Computed values

When Nb2W2MoS10 [Cm] is calculated with r²SCAN+D3(BJ), the length of lattice vector a is 27.17 Å, the b-axis lattice constant is 3.246 Å, the unit cell dimension c is 6.317 Å, the density is 5.854 g/cm3, the mean nearest-neighbour distance is 2.410 Å and the conventional unit-cell parameter β is 98.97 °.

We ran HSE06 on a sheet of HfSSe and found that its calculated width of the largest electronic gap close to E_F is 1.346 eV and its calculated E_LUMO − E_HOMO is 1.346 eV.

When ZrTi5N6 [#12] is calculated with PBEsol, the shortest interatomic distance is 2.046 Å.

We ran PBE on the (110) surface plane of Ta3Ti [#225] (4.7 Å thin film) and found that its surface formation energy is 2.15 J/m^2.